With PET-OMAD-S (machine-learned potential), we obtain for ordered W0.75Mo0.25 (space group P-1) a relative energy E_rel (reference: P2/m ordering) of -0.475 meV atom⁻¹. With PW91, we obtain for ordered Ge0.75Si0.25O2 (space group C2/m) (remark: doubtful: it includes the strain energy of another functional's geometry) a relative energy E_rel (reference: P2/m ordering) of -2.825 meV atom⁻¹. Calculations on BiSbTe3 (space group P21/m) with MACE-MPA-0 (machine-learned potential) (remark: doubtful: it includes the strain energy of another functional's geometry) yield a relative energy E_rel (reference: P2/m ordering) of 1.045 meV atom⁻¹. With LAK, we obtain for F3Li2Na (space group P21/m) (remark: doubtful: it includes the strain energy of another functional's geometry) a relative energy E_rel (reference: P2/m ordering) of -18.36 meV atom⁻¹. Calculations on ordered Sn0.5Ge0.5Te (space group Pm) with HSE03 (remark: doubtful: it includes the strain energy of another functional's geometry) yield a relative energy E_rel (reference: P2/m ordering) of -18.21 meV atom⁻¹. With revPBE, we obtain for ordered Ta0.5Nb0.5W (space group C2/m) (C2/m order with 44% unlike pairs) (remark: doubtful: it includes the strain energy of another functional's geometry) a relative energy E_rel (reference: P2/m ordering) of -3.970 meV atom⁻¹. Calculations on ordered Sn0.25Si0.75O2 (space group P2/m) (Pm order) with SevenNet-0+D3(BJ) (machine-learned potential) yield a relative energy E_rel (reference: P2/m ordering) of 0.000 meV atom⁻¹. Calculations on AlGaN4Y2 (space group Cmmm) with DFT-PBEsol yield a relative energy E_rel (reference: P2/m ordering) of 117.5 meV atom⁻¹.